{"compound": "DyPdSn", "space_group": "Pnma", "method": "r²SCAN", "density [g/cm³]": 9.80, "energy above competing phases [meV/atom]": 8, "states at Fermi level [per eV per atom]": 0.43}
{"compound": "RbNaTe5", "space_group": "Cm", "method": "r2SCAN+rVV10", "density [g/cm³]": 4.86, "energy above competing phases [meV/atom]": 56, "cohesive energy [eV/atom]": 2.60}
{"compound": "Ga3SiCN3", "space_group": "Pm", "method": "r²SCAN", "density [g/cm³]": 5.48, "energy above competing phases [meV/atom]": 52, "cohesive energy [eV/atom]": 4.99}
{"compound": "LiRhSn4", "space_group": "I4/mcm", "method": "r2SCAN+rVV10", "density [g/cm³]": 7.84, "energy above competing phases [meV/atom]": -21, "cohesive energy [eV/atom]": 3.91, "states at Fermi level [per eV per atom]": 0.20}
{"compound": "SrRhPtSn2", "space_group": "P4/nmm", "method": "r²SCAN", "density [g/cm³]": 9.16, "energy above competing phases [meV/atom]": -25, "cohesive energy [eV/atom]": 4.68, "states at Fermi level [per eV per atom]": 0.40}
{"compound": "Sc2NiSi3", "space_group": "P6/mmm", "method": "r²SCAN", "density [g/cm³]": 3.97, "energy above competing phases [meV/atom]": 38, "cohesive energy [eV/atom]": 5.22, "states at Fermi level [per eV per atom]": 0.40}
{"compound": "ScCuGe", "space_group": "Pnma", "method": "r²SCAN", "density [g/cm³]": 6.18, "energy above competing phases [meV/atom]": 14, "cohesive energy [eV/atom]": 4.63, "states at Fermi level [per eV per atom]": 0.20}
{"compound": "La2MgRuO6", "space_group": "R-3", "method": "r²SCAN", "density [g/cm³]": 6.77, "energy above competing phases [meV/atom]": 7, "cohesive energy [eV/atom]": 6.16}